Q: What does r2SCAN meta-GGA give for the Σ31 (651)[-111] symmetric tilt grain boundary in fcc Rh?
A: The minimum Rh-Rh internuclear distance is 2.44 Å.